Calculated properties

Compound & Space group & Case & Method & Result \\
\hline
CoNi4Rh4 & I4/mmm, #139 & (100) slab, 7.6 Å thick layer & r2SCAN & D(E) averaged from about 0.2 eV below to about 0.2 eV above E_F 1.065 states/eV per atom; spin polarization near E_F -49.12 %; max. atomic spin moment m_s 2.084 μ_B \\
HfSbSe4 & C2/m, #12 & atomically thin sheet, 4 monolayers & HSE06+D3(BJ) & D(E) averaged from about 0.2 eV below to about 0.2 eV above E_F 0.279 states/eV per atom \\
C4Hf2NbV & C2/m, #12 & (010) slab, 6.3 Å thick layer & HSEsol & D(E) averaged from about 0.2 eV below to about 0.2 eV above E_F 0.225 states/eV per atom \\
Ga3In2NiY3 & P-62m, #189 & - & r2SCAN+rVV10 & D(E) averaged from about 0.2 eV below to about 0.2 eV above E_F 0.358 states/eV per atom \\